{"compound": "triclinic AgTeO", "space_group": "P1", "system": "-3% biaxial strain parallel to (001), zero out-of-plane strain", "method": "DFT (PBEsol)", "remark": "doubtful: the gap is so narrow that the bands may be crossed or inverted", "theoretical direct gap Eg,dir [eV]": 0.874}
{"compound": "orthorhombic MgCdO2 (magnesium cadmium oxide)", "space_group": "Pmmn", "system": "with the lattice vectors of MgZnO2", "method": "TASK", "theoretical direct gap Eg,dir [eV]": 4.013}
{"compound": "cubic La-Ag-Zn-In compound LaAgZnIn", "space_group": "F-43m", "method": "DFT (LDA)", "N(E) within ~0.2 eV of EF [states/eV per atom]": 0.420, "mean Fermi speed [10⁵ m/s]": 7.707}
{"compound": "hexagonal TiMo2GaC2 (titanium molybdenum gallium carbide)", "space_group": "P6_3/mmc", "method": "DFT (PBEsol)", "remark": "without LO-TO splitting", "highest-frequency Γ mode without LO–TO splitting [cm^-1]": 730}
{"compound": "orthorhombic Ag2Sc2Ba2Te5Se", "space_group": "Amm2", "method": "hybrid DFT (HSE06)", "theoretical bandgap energy [eV]": 1.1}
{"compound": "trigonal PbSi5C4Ge2", "space_group": "P3m1", "method": "LAK", "E_form [eV/atom]": 0.5}
{"compound": "tetragonal MgZn4Te5 (magnesium zinc telluride)", "space_group": "I-4m2", "method": "DFT (r2SCAN)", "lowest optical phonon frequency at Γ (imaginary shown as negative) [cm^-1]": 38.58, "mean electronic dielectric constant ε∞": 7.161, "static refractive index n(0) averaged over directions": 2.676}
{"compound": "orthorhombic PdCs2ClBr3", "space_group": "Amm2", "method": "hybrid DFT (HSE06)", "theoretical direct gap Eg,dir [eV]": 2.906}